First-principles data

Na3AmBr6 (space group #146) by HSE06 -> calculated minimum vertical gap between the valence and conduction bands 2.59 eV
Sc3RhPt3 (space group #148) by r2SCAN -> bare Drude plasma energy 3.35 eV, lowest unscreened intraband plasma energy over electric-field directions 2.89 eV, lowest plasmon energy 12.16 eV, plasmonic figure of merit −ε′/ε″ at 633 nm 0.19, solar energy absorption of an opaque layer 41 %, visible light transmittance of a 10 nm film 29 %
LaNi5P2 (space group #71) by r2SCAN -> bulk modulus K 154 GPa
CaY2Te4 (space group #10) by HSE06 -> calculated minimum vertical gap between the valence and conduction bands 1.22 eV, calculated energy gap including spin-orbit interaction 0.91 eV, calculated smallest direct gap including spin–orbit coupling (SOC) 0.91 eV